Within MACE-MPA-0 (machine-learned potential), orthorhombic AlAsGa₂N₂ (space group Imm2) (remark: doubtful: it relaxed to a cell whose proportions differ from the given one's by over 8%) is found to have a ΔE_f of -0.46 eV/atom.

Within PBEsol, rhombohedral Li₃Na₂P₂Rb (space group R-3m) is found to have a ΔE_f of -0.41 eV/atom.

Within PET-MAD-S 1.6 (machine-learned potential), CuAgCdGeSe2Te2 (space group P1) is found to have a ΔE_f of -0.30 eV/atom.

hexagonal Al₃CuIrNiY₃ (space group P-62c) was studied in r2SCAN, where its ΔE_f equals -0.69 eV/atom.

hexagonal SbSnTi₄ (space group P-6m2) was studied in SevenNet-l3i5 (machine-learned potential), where its ΔE_f equals -0.39 eV/atom.

Within r2SCAN+rVV10, trigonal NbPtSTe₃ (space group P3m1) is found to have a ΔE_f of -0.55 eV/atom.

cubic Cs₃I₄Rb (space group Im-3m) was studied in rev-vdW-DF2, where its ΔE_f equals -1.86 eV/atom.

Within LAK, rhombohedral IrSn (space group R-3m) is found to have a ΔE_f of 0.16 eV/atom.

Y2CrAlO6 (space group P4/mmm) was studied in r2SCAN (remark: not the ground state), where its ΔE_f equals -3.23 eV/atom.

orthorhombic Ag₄InY (space group Cmmm) was studied in rMS-RPBEl (remark: doubtful: it includes the strain energy of another functional's geometry), where its ΔE_f equals -0.24 eV/atom.

tetragonal Ge₃Si (space group P-4m2) was studied in PET-OMat-S (machine-learned potential), where its ΔE_f equals 0.02 eV/atom.

Within TM, tetragonal NiSi₂ZnZr (space group I-4m2) is found to have a ΔE_f of -0.65 eV/atom.

rhombohedral MgNSe₃ (space group R-3) was studied in r2SCAN+D3(BJ), where its ΔE_f equals -0.10 eV/atom.

Within MACE-MPA-0 (machine-learned potential), MgCo2Pb (space group P4/mmm) is found to have a ΔE_f of 0.28 eV/atom.

orthorhombic Cs₂MgPb (space group Cmcm) was studied in LDA, where its ΔE_f equals -0.27 eV/atom.

rhombohedral Se₅TeTi₃ (space group R3) was studied in N12 (remark: doubtful: it includes the strain energy of another functional's geometry), where its ΔE_f equals -0.98 eV/atom.

rhombohedral Cd₇S₆Te (space group R-3m) was studied in PBEsol, where its ΔE_f equals -0.49 eV/atom.

tetragonal CrV₃ (space group P4/nmm) was studied in RPA@r2SCAN (remark: doubtful: it includes the strain energy of another functional's geometry), where its ΔE_f equals 0.00 eV/atom.

monoclinic Co₁₆FeMo (space group C2/m) was studied in r2SCAN+rVV10 (remark: doubtful: it includes the strain energy of another functional's geometry), where its ΔE_f equals 0.05 eV/atom.

Zr4CuIn3 (space group P4/mmm) was studied in PBEsol, where its ΔE_f equals -0.33 eV/atom.

hexagonal Bi₂Ta₃VZr₃ (space group P-62m) was studied in AM05 (remark: doubtful: it includes the strain energy of another functional's geometry), where its ΔE_f equals -0.04 eV/atom.

Within HSE06, rock-salt scandium monobismuthide (remark: doubtful: it includes the strain energy of another functional's geometry) is found to have a ΔE_f of -0.86 eV/atom.

monoclinic GaInLi₂Se₂Te₂ (space group C2) was studied in PBEsol, where its ΔE_f equals -0.71 eV/atom.

Within PET-OMAD-S (machine-learned potential), wurtzite-stannite CZGeSe is found to have a ΔE_f of -0.34 eV/atom.